{"formula": "La2YO3", "sg": "P-3m1", "xc": "r2SCAN meta-GGA", "D(E) averaged from about 0.4 eV below to about 0.4 eV above EF [states/eV per atom]": 0.408}